Computed values

Calculations on a vacant P site (Va_P) in indium monophosphide (charge +1, atom: In with 3 P at 2.60 to 2.65 Å and 1 In at 3.27 Å, 2.1 Å from the defect) with r2SCAN ΔSCF (remark: such values missed their lab check, which had only other elements; one k-point can split like atoms by about 0.3 eV) yield an In 3d core-level binding energy shift from the defect-free crystal of 0.16 eV, an In 3d initial-state CLS vs. defect-free bulk of 0.36 eV and a core-hole screening component of the indium 3d XPS chemical shift vs. the defect-free crystal of -0.20 eV.